Calculated properties

Calculations on the reaction O-H* + HfI4 → O-HfI3* + HI on a-Al2O3 with an OH site density of 7.2 sites/nm² (A = 1.11 nm², P = 10 Pa) with transition-state theory on r2SCAN+rVV10 (remark: this method missed its lab check on sticking probabilities; a higher saddle may lie on the way; a lower path may exist; includes a surface proton's move; one patch of a glass that a learned potential made; other bonds change too; the slab has a lower form) yield a log₁₀ of the net reaction rate per surface site (s⁻¹) at 150 °C, side reactions ignored of 1.7, a log₁₀ of the net reaction rate per surface site (s⁻¹) at 250 °C, side reactions ignored of 3.8, a log₁₀ of the net reaction rate per surface site (s⁻¹) at 350 °C, side reactions ignored of 3.9 and a log₁₀ of the net reaction rate per surface site (s⁻¹) at 450 °C, side reactions ignored of 3.9.
With transition-state theory on optB88-vdW//r2SCAN+rVV10, we obtain for the reaction MoOCl4 → MoCl4* + O* at a full inhibitor layer of butanethiol (bound by BuSH → C4H9S* + ½ H2; 5.9 per nm²) on bare Mo(110) slab (A = 1.54 nm², P = 10 Pa) (remark: not checked against measurements; each molecule is taken to wait as the bound ion; from a constrained structure, not a true saddle; the adsorbed precursor is ionized, so this holds only at about one per cell; the inhibitors move aside, over an unknown barrier; the product can fall back, so it assumes a further step that takes 1 s; the top may be a constrained point on the way into the layer; with estimated vibrations) a log₁₀ of the net reaction rate per surface site (s⁻¹) at 250 °C, side reactions ignored of -4.6, a log₁₀ of the net reaction rate per surface site (s⁻¹) at 400 °C, side reactions ignored of -4.0 and a log₁₀ of the net reaction rate per surface site (s⁻¹) at 550 °C, side reactions ignored of -5.4.
With transition-state theory on HSE06-D3(BJ)//r2SCAN+rVV10, we obtain for the reaction O-H* + Ru(EtCp)2 → O-Ru(EtCp)* + EtCpH (Ru(EtCp)2 = bis(ethylcyclopentadienyl)ruthenium) at a full inhibitor layer of HCOOH (bound by HCOOH + OH* → CHO2* + H2O; 4.1 per nm²), less one molecule per cell, on a-SiO2 with an OH site density of 4.1 sites/nm² (A = 1.45 nm², P = 10 Pa) (remark: not checked against measurements; from a constrained structure, not a true saddle; one patch of a glass that a learned potential made; the slab has a lower form; with estimated vibrations) a log₁₀ of the net reaction rate per surface site (s⁻¹) at 150 °C, side reactions ignored of -31.5, a log₁₀ of the net reaction rate per surface site (s⁻¹) at 250 °C, side reactions ignored of -26.2 and a log₁₀ of the net reaction rate per surface site (s⁻¹) at 350 °C, side reactions ignored of -22.5.
With transition-state theory on r2SCAN+rVV10, we obtain for the reaction RuO4 → RuO3* + O* at a full inhibitor layer of trimethylamine (bound by NMe3 → C3H8N* + ½ H2; 3.2 per nm²), less one molecule per cell, on bare Ru(0001) slab (A = 1.57 nm², P = 10 Pa) (remark: not checked against measurements; an unconfirmed saddle; with estimated vibrations) a log₁₀ of the net reaction rate per surface site (s⁻¹) at 150 °C, side reactions ignored of 4.3, a log₁₀ of the net reaction rate per surface site (s⁻¹) at 250 °C, side reactions ignored of 4.3 and a log₁₀ of the net reaction rate per surface site (s⁻¹) at 350 °C, side reactions ignored of 4.2.
With transition-state theory on rev-vdW-DF2//r2SCAN+rVV10, we obtain for the reaction [C2F3O2]* + Ru(EtCp)2 → EtCp* + [C2F3O2]Ru(EtCp) (Ru(EtCp)2 = bis(ethylcyclopentadienyl)ruthenium) at a full inhibitor layer of CF3COOH (bound by CF3COOH + NH2* → C2O2F3* + NH3; 3.4 per nm²) on amorphous Si3N4 surface with 4.3 NH2 nm⁻² and 4.3 NH nm⁻² (A = 1.16 nm², P = 10 Pa) (remark: not checked against measurements; a structure isn't fully relaxed; from a constrained structure, not a true saddle; its edge-sharing tetrahedra may be unusually reactive; one patch of a glass that a learned potential made; other bonds change too; the final products' energy is unknown; the slab has a lower form; with estimated vibrations) a log₁₀ of the net reaction rate per surface site (s⁻¹) at 150 °C, side reactions ignored of -62.7, a log₁₀ of the net reaction rate per surface site (s⁻¹) at 250 °C, side reactions ignored of -51.0 and a log₁₀ of the net reaction rate per surface site (s⁻¹) at 350 °C, side reactions ignored of -43.0.
Calculations on the reaction O-H* + MoCl5 → O-MoCl4* + HCl at a full inhibitor layer of 3-hexyne (bound by hexyne + H* → C6H11*; 2.5 per nm²), less one molecule per cell, on amorphous HfO2 with 6.7 OH per nm² (1.19 nm² cell, gas at 10 Pa) with transition-state theory on rev-vdW-DF2//r2SCAN+rVV10 (remark: not checked against measurements; from a constrained structure, not a true saddle; one patch of a glass that a learned potential made; the true top may be higher; with estimated vibrations) yield a log₁₀ of the net reaction rate per surface site (s⁻¹) at 250 °C, side reactions ignored of 4.1, a log₁₀ of the net reaction rate per surface site (s⁻¹) at 400 °C, side reactions ignored of 4.1 and a log₁₀ of the net reaction rate per surface site (s⁻¹) at 550 °C, side reactions ignored of 4.0.
With transition-state theory on r2SCAN+rVV10, we obtain for the reaction MoO2Br2 → MoO2Br* + Br* at a full inhibitor layer of bis(dimethylamino)dimethylsilane (bound by SiMe2(NMe2)2 → SiC4H12N* + C2H6N*; 1.1 per nm²) on bare TiN(100) surface (A = 1.78 nm², P = 10 Pa) (remark: not checked against measurements; from a constrained structure, not a true saddle; the product can fall back, so it assumes a further step that takes 1 s; with estimated vibrations) a log₁₀ of the net reaction rate per surface site (s⁻¹) at 250 °C, side reactions ignored of 2.6, a log₁₀ of the net reaction rate per surface site (s⁻¹) at 400 °C, side reactions ignored of 2.3 and a log₁₀ of the net reaction rate per surface site (s⁻¹) at 550 °C, side reactions ignored of 2.1.
With transition-state theory on optB88-vdW//r2SCAN+rVV10, we obtain for the reaction Hf(NO3)4 → HfN4O12* (with its ring open) at a full inhibitor layer of bis(dimethylamino)dimethylsilane (bound by SiMe2(NMe2)2 → SiC4H12N* + C2H6N*; 1.3 per nm²), less one molecule per cell, on bare W(110) slab (A = 1.48 nm², P = 10 Pa) (remark: not checked against measurements; a product has no bond to the surface, and might desorb; an upper limit; other bonds change too; with estimated vibrations) a log₁₀ of the net reaction rate per surface site (s⁻¹) at 150 °C, side reactions ignored of 4.1, a log₁₀ of the net reaction rate per surface site (s⁻¹) at 250 °C, side reactions ignored of 4.0 and a log₁₀ of the net reaction rate per surface site (s⁻¹) at 350 °C, side reactions ignored of 4.0.